Simulation summary

r2SCAN with HSE06 band edges gives the point defect Ir(Ti) in tetragonal PTO in P4mm, tetragonal (remark: such peaks were too low in GaN) a photoluminescence peak energy for radiative recombination of a conduction-band electron with the defect in charge state 0 of 1.04 eV.
r2SCAN with HSE06 band edges predicts that the point defect Au(In) in cubic ordered In0.25Al0.75P in P-43m, cubic (an ordered alloy) (remark: such peaks were too low in GaN) has a photoluminescence peak energy for radiative recombination of a conduction-band electron with the defect in charge state 0 of 1.19 eV.